Computed values

clean Mo(110) surface, C atom (bonded to 2 H, C and Zn) of intact adsorbed ZnEt2, θ = 0.89 nm⁻² / r2SCAN+rVV10 (remark: at best metastable, as a reacted form is lower) / shortest C-H bond distance 1.09 Å / maximum C–H bond length 1.10 Å / bonded C–C distance 1.53 Å / interatomic distance between bonded C and Zn atoms 1.98 Å / vertical offset Δz from the highest non-H atom of the pre-adsorption surface 3.5 Å
dimerized Si(100) (2×1) with a monolayer of H, one on each dimer atom, C atom (in C2H6N; bonded to 3 H and N; one of 2 alike) of reacted Sn(NMe2)4 (split into C6H18N3Sn (on Si) and C2H6N (on Si)), θ = 0.85 nm⁻² / r2SCAN+rVV10 (remark: other products may be lower) / shortest C-H bond distance 1.09 Å / maximum C–H bond length 1.10 Å / interatomic distance between bonded C and N atoms 1.46 Å / vertical offset Δz from the highest non-H atom of the pre-adsorption surface 2.4 Å
α-cristobalite SiO₂(101) surface with 4.9 single silanol groups per nm², C atom (in a molecule with no bond to the surface; bonded to 2 H and 2 C; one of 2 alike) of intact adsorbed (benzene)(1,3-cyclohexadiene)ruthenium, θ = 0.61 nm⁻² / r2SCAN+rVV10 / shortest C-H bond distance 1.09 Å / maximum C–H bond length 1.10 Å / smallest bonded C–C distance 1.52 Å / largest bonded C–C distance 1.53 Å / vertical offset Δz from the highest non-H atom of the pre-adsorption surface 4.2 Å
clean Ru(0001) surface, C atom (in C9H10O3Ru; bonded to 2 H and C, and to 3 Ru of the surface) of reacted tricarbonyl(2,3-dimethylbutadiene)ruthenium (split into C8H10O2Ru (on Ru) and CO (on Ru)), θ = 0.99 nm⁻² / r2SCAN+rVV10 (remark: other products may be lower) / shortest C-H bond distance 1.12 Å / maximum C–H bond length 1.15 Å / bonded C–C distance 1.46 Å / minimum C–Ru bond distance to the substrate 2.18 Å / d_max(C–Ru_surf) 2.41 Å / vertical offset Δz from the highest non-H atom of the pre-adsorption surface 1.7 Å
amorphous HfO₂ with 6.7 OH groups/nm², C atom (bonded to 2 H and 2 C; one of 2 alike) of intact adsorbed BuNH2, θ = 0.84 nm⁻² / r2SCAN+rVV10 (remark: one small patch, and a learned potential made the glass) / shortest C-H bond distance 1.09 Å / maximum C–H bond length 1.10 Å / bonded C–C distance 1.52 Å / vertical offset Δz from the highest non-H atom of the pre-adsorption surface -0.1 Å
bare NiSi(010), in the setting Pnma, whose b is the shortest axis, C atom (in CH3; bonded to 3 H, and to Si of the surface; 1.5 Å above the adsorbate-free surface's top heavy atom) of reacted GaMe3 (split into CH3Ga (on Ni and Si) and 2 × CH3 (on Si)), coverage 0.89 per nm² / r2SCAN+rVV10 (remark: the thin slab distorts; the surface is metastable, as it has a lower form; other products may be lower) / shortest C-H bond distance 1.09 Å / maximum C–H bond length 1.11 Å / C–Si bond length to the surface 1.90 Å
bare amorphous InGaZnO4, C atom (bonded to 3 H and C; 0.7 Å above the adsorbate-free surface's top heavy atom) of intact adsorbed AlEt3, coverage 0.86 per nm² / r2SCAN+rVV10 (remark: one small patch, and a learned potential made the glass; at best metastable, as a reacted form is lower) / shortest C-H bond distance 1.09 Å / maximum C–H bond length 1.11 Å / bonded C–C distance 1.54 Å
gaseous tris(dimethylamido)gallium (Ga(NMe2)3), C atom (bonded to 3 H and N; one of 6 alike), isolated molecule / r2SCAN+rVV10 / shortest C-H bond distance 1.09 Å / maximum C–H bond length 1.10 Å / interatomic distance between bonded C and N atoms 1.44 Å
amorphous Al₂O₃ with 7.2 OH groups/nm², C atom (in C2H5Zn; bonded to 2 H, C and Zn) of reacted ZnEt2 (split into C2H5Zn (on O) and C2H5 (on Al)), θ = 0.45 nm⁻² / r2SCAN+rVV10 (remark: one small patch, and a learned potential made the glass; the surface is metastable, as it has a lower form; other products may be lower) / shortest C-H bond distance 1.09 Å / maximum C–H bond length 1.10 Å / bonded C–C distance 1.53 Å / interatomic distance between bonded C and Zn atoms 1.96 Å / vertical offset Δz from the highest non-H atom of the pre-adsorption surface 0.8 Å
AlN(101̄0) slab with each top Al terminated by a single NH₂ and each top N by a single H, C atom (in C2H5Al; bonded to 3 H and C) of the adsorbed product of the step N-H* + N-AlEt2* → (N)2AlEt* + C2H6 (earlier: AlEt3 monomer binds at N-H and loses Et as C2H6), θ = 1.08 nm⁻² / r2SCAN+rVV10 (remark: the product may have lower forms) / shortest C-H bond distance 1.09 Å / maximum C–H bond length 1.10 Å / bonded C–C distance 1.54 Å / vertical offset Δz from the highest non-H atom of the pre-adsorption surface 2.2 Å
clean Rh(111) surface, C atom (bonded to 3 H and O) of intact adsorbed SiMe3(OMe), θ = 1.01 nm⁻² / r2SCAN+rVV10 / shortest C-H bond distance 1.09 Å / maximum C–H bond length 1.10 Å / interatomic distance between bonded C and O atoms 1.43 Å / vertical offset Δz from the highest non-H atom of the pre-adsorption surface 2.8 Å
NH₂/NH-terminated β-Si₃N₄(0001) with 6.0 NH₂ nm⁻² and 6.0 NH nm⁻², C atom (in C2H5Zn; bonded to 3 H and C) of the adsorbed product of the step N-H* + ZnEt2 → N-ZnEt* + C2H6, θ = 0.67 nm⁻² / r2SCAN+rVV10 (remark: the product may have lower forms) / shortest C-H bond distance 1.09 Å / maximum C–H bond length 1.10 Å / bonded C–C distance 1.53 Å / vertical offset Δz from the highest non-H atom of the pre-adsorption surface 2.4 Å
clean W(110) surface, C atom (in CH3; bonded to 3 H, and to 3 W of the surface) of reacted SiMe3(NHSiMe3) (split into C5H16NSi2 (on W) and CH3 (on W)), θ = 0.88 nm⁻² / r2SCAN+rVV10 (remark: other products may be lower) / shortest C-H bond distance 1.11 Å / maximum C–H bond length 1.13 Å / minimum C–W bond distance to the substrate 2.26 Å / d_max(C–W_surf) 2.51 Å / vertical offset Δz from the highest non-H atom of the pre-adsorption surface 1.7 Å
clean NiAl(110) surface, C atom (bonded to 2 H, C and Ga; C-C 1.52 Å, C-Ga 2.10 Å; one of 2 alike) of intact adsorbed GaEt3, θ = 1.08 nm⁻² / r2SCAN+rVV10 (remark: at best metastable, as a reacted form is lower) / shortest C-H bond distance 1.10 Å / maximum C–H bond length 1.11 Å / vertical offset Δz from the highest non-H atom of the pre-adsorption surface 2.6 Å